With RPBE on rescaled rev-vdW-DF2 geometries, we obtain for B in place of one Ni atom 0.3 Å below the Ni/Si-terminated NiSi(111) surface (axes b < a < c) (remark: the same calculation in rev-vdW-DF2 missed its lab check on pure metals) a substitution energy (B taken from gaseous BH3 minus 3/2 H2, Ni returned to ferromagnetic solid Ni) of 1.20 eV and a segregation energy (from the like site 4.0 Å deep, negative if this site is favored) of -0.50 eV.

Calculations on a single Ti-for-Ni substitution 4.2 Å under the mixed Al–Ni termination of NiAl(110) with RPBE on rescaled rev-vdW-DF2 geometries (remark: the same calculation in rev-vdW-DF2 missed its lab check on pure metals) yield a substitution energy (Ti taken from solid Ti, Ni returned to ferromagnetic solid Ni) of 1.55 eV.

With rev-vdW-DF2, we obtain for tantalum replacing one silicon atom in the topmost atomic plane of the cobalt/silicon-terminated (100) surface of CoSi (remark: this method missed its lab check on pure metals; the clean slab may be magnetic) a substitution energy (Ta taken from solid Ta, Si returned to solid Si) of 1.13 eV.

Calculations on Ge in place of one Rh atom in the top plane of the Rh(110) surface with RPBE on rescaled rev-vdW-DF2 geometries (remark: the same calculation in rev-vdW-DF2 missed its lab check on pure metals) yield a substitution energy (Ge taken from solid Ge, Rh returned to solid Rh) of -1.90 eV and a segregation energy (from the like site 5.2 Å deep, negative if this site is favored) of -1.15 eV.

With r2SCAN+rVV10 on rescaled rev-vdW-DF2 geometries, we obtain for Ni in place of one Cu atom 3.7 Å below the Cu(110) surface (remark: the same calculation in rev-vdW-DF2 missed its lab check on pure metals) a substitution energy (Ni taken from ferromagnetic solid Ni, Cu returned to solid Cu) of 0.01 eV.

Calculations on Ru(0001) with one Ru atom 4.2 Å below the surface replaced by Ta with r2SCAN+rVV10 on rescaled rev-vdW-DF2 geometries (remark: the same calculation in rev-vdW-DF2 missed its lab check on pure metals) yield a substitution energy (Ta taken from solid Ta, Ru returned to solid Ru) of -0.68 eV.

Calculations on Ti_Ta in a-Ta36Si14N50 (averaged over the different sites) with RPBE on r2SCAN geometries (remark: not checked against measurements; a learned potential made the glass; only 1 site gave a value) yield a substitution energy (against bulk Ti and bulk Ta) of -1.14 eV.

With RPBE on rescaled rev-vdW-DF2 geometries, we obtain for one F-for-Si substitution 1.5 Å deep in IrSi(011) with Si termination (crystal axes b, a, c in order of increasing length) (remark: the same calculation in rev-vdW-DF2 missed its lab check on pure metals; metastable, as a structure with a displaced host atom lies over 1 eV lower) a substitution energy (F taken from gaseous HF minus ½ H2, Si returned to solid Si) of 4.49 eV and a segregation energy (from the like site 4.5 Å deep, negative if this site is favored) of -0.17 eV.

With RPBE on rescaled rev-vdW-DF2 geometries, we obtain for one indium atom incorporated on the titanium sublattice of C54-type TiSi2 at 4.7 Å below the silicon-terminated (111) face (axis convention a < b < c) (remark: the same calculation in rev-vdW-DF2 missed its lab check on pure metals; the clean surface is partly reconstructed) a substitution energy (In taken from gaseous InH3 minus 3/2 H2, Ti returned to solid Ti) of 2.49 eV.

Calculations on the MnP-type RhSi(011) slab in which one Rh atom 3.3 Å below the Si-terminated surface is replaced by Ti (crystal axes b, a, c in order of increasing length) with BEEF-vdW on rescaled rev-vdW-DF2 geometries (remark: the same calculation in rev-vdW-DF2 missed its lab check on pure metals) yield a substitution energy (Ti taken from solid Ti, Rh returned to solid Rh) of 0.84 eV.

Calculations on the CoAl(110) slab with one Br atom substituted at the Al site 4.1 Å below its Al/Co-terminated surface with BEEF-vdW on rescaled rev-vdW-DF2 geometries (remark: the same calculation in rev-vdW-DF2 missed its lab check on pure metals) yield a substitution energy (Br taken from gaseous HBr minus ½ H2, Al returned to solid Al) of 5.75 eV.

With rev-vdW-DF2, we obtain for substitutional Ge at a lattice site 2.3 Å below the stepped Mo(321) surface (remark: this method missed its lab check on pure metals) a substitution energy (Ge taken from solid Ge, Mo returned to solid Mo) of 0.23 eV and a segregation energy (from the like site 4.0 Å deep, negative if this site is favored) of 0.10 eV.

Calculations on one P atom filling a single Al vacancy in the top atomic layer of the Al-terminated (110) facet of Al3Ti with r2SCAN+rVV10 on rescaled rev-vdW-DF2 geometries (remark: the same calculation in rev-vdW-DF2 missed its lab check on pure metals) yield a substitution energy (P taken from gaseous PH3 minus 3/2 H2, Al returned to solid Al) of -1.15 eV and a segregation energy (from the like site 5.4 Å deep, negative if this site is favored) of -0.73 eV.

Calculations on one O atom filling a single Si vacancy in the top atomic layer of the Si-terminated (110) facet of Mo3Si (O moves off-site on relaxation) with RPBE on rescaled rev-vdW-DF2 geometries (remark: the same calculation in rev-vdW-DF2 missed its lab check on pure metals) yield a substitution energy (O taken from gaseous H2O minus H2, Si returned to solid Si) of 1.79 eV and a segregation energy (from the like site 3.2 Å deep, negative if this site is favored) of -2.53 eV.

Calculations on Ru in place of one Ti atom 1.3 Å below the Al-terminated γ-TiAl(110) surface (indices of the four-atom cell) with RPBE on rescaled rev-vdW-DF2 geometries (remark: the same calculation in rev-vdW-DF2 missed its lab check on pure metals) yield a substitution energy (Ru taken from solid Ru, Ti returned to solid Ti) of -0.47 eV and a segregation energy (from the like site 4.2 Å deep, negative if this site is favored) of -0.45 eV.

Calculations on Pd(111) with one Pd atom 2.3 Å below the surface replaced by C (C moves off-site on relaxation) with r2SCAN+rVV10 on rescaled rev-vdW-DF2 geometries (remark: the same calculation in rev-vdW-DF2 missed its lab check on pure metals) yield a substitution energy (C taken from gaseous CH4 minus 2 H2, Pd returned to solid Pd) of 2.41 eV and a segregation energy (from the like site 4.5 Å deep, negative if this site is favored) of -0.38 eV.

With r2SCAN+rVV10 on rescaled rev-vdW-DF2 geometries, we obtain for Pt in place of one Si atom 1.9 Å below the Si-terminated TaSi2(10-12) surface (remark: the same calculation in rev-vdW-DF2 missed its lab check on pure metals) a substitution energy (Pt taken from solid Pt, Si returned to solid Si) of 0.69 eV and a segregation energy (from the like site 4.2 Å deep, negative if this site is favored) of -0.34 eV.

With BEEF-vdW on rescaled rev-vdW-DF2 geometries, we obtain for a single Ni-for-Ir substitution 4.4 Å under the mixed Al–Ir termination of IrAl(110) (remark: the same calculation in rev-vdW-DF2 missed its lab check on pure metals) a substitution energy (Ni taken from ferromagnetic solid Ni, Ir returned to solid Ir) of 0.76 eV.

With rev-vdW-DF2, we obtain for the C_Al defect in the first atomic plane of the Al-terminated (001) facet of θ-CuAl2 (C moves off-site on relaxation) (remark: this method missed its lab check on pure metals) a substitution energy (C taken from gaseous CH4 minus 2 H2, Al returned to solid Al) of 2.92 eV and a segregation energy (from the like site 4.7 Å deep, negative if this site is favored) of -0.58 eV.

With BEEF-vdW on rescaled rev-vdW-DF2 geometries, we obtain for Ir(100) with one top-layer Ir atom replaced by In (remark: the same calculation in rev-vdW-DF2 missed its lab check on pure metals; the real surface reconstructs, unlike this one) a substitution energy (In taken from gaseous InH3 minus 3/2 H2, Ir returned to solid Ir) of -3.49 eV and a segregation energy (from the like site 3.8 Å deep, negative if this site is favored) of -2.11 eV.

Calculations on Si in place of one Mo atom 5.0 Å below the Si-terminated tetragonal MoSi2(112) surface with r2SCAN+rVV10 on rescaled rev-vdW-DF2 geometries (remark: the same calculation in rev-vdW-DF2 missed its lab check on pure metals) yield a substitution energy (Si taken from solid Si, Mo returned to solid Mo) of 4.63 eV.

Calculations on B in place of one Si atom in the top plane of the Si-terminated tetragonal WSi2(112) surface (B relaxes off the site) with rev-vdW-DF2 (remark: this method missed its lab check on pure metals) yield a substitution energy (B taken from gaseous BH3 minus 3/2 H2, Si returned to solid Si) of -0.39 eV and a segregation energy (from the like site 4.4 Å deep, negative if this site is favored) of -0.97 eV.

With RPBE on r2SCAN geometries, we obtain for Au_Ti in a-TiSi (averaged over the different sites) (remark: not checked against measurements; a learned potential made the glass) a substitution energy (against bulk Au and bulk Ti) of 1.26 eV.

Calculations on the Sb_Zr defect 4.3 Å beneath the Si-terminated (021) surface of ZrSi2 (axes c < a < b) with RPBE on rescaled rev-vdW-DF2 geometries (remark: the same calculation in rev-vdW-DF2 missed its lab check on pure metals) yield a substitution energy (Sb taken from gaseous SbH3 minus 3/2 H2, Zr returned to solid Zr) of 3.99 eV.